ordered As₂Te₁.₅S₁.₅ in Cm, #8; vdW-DF-C09 (remark: doubtful: it includes the strain energy of another functional's geometry); energy of mixing from As2Te3 and As2S3 in the C2/m structure: 16.88 meV/atom
As₂Te₂S in C2/m, #12; r2SCAN+D3(BJ); energy of mixing from As2Te3 and As2S3 in the C2/m structure: 52.17 meV/atom
ordered As₂Te₀.₅S₂.₅ in Cm, #8; rev-vdW-DF2; energy of mixing from As2Te3 and As2S3 in the C2/m structure: 7.738 meV/atom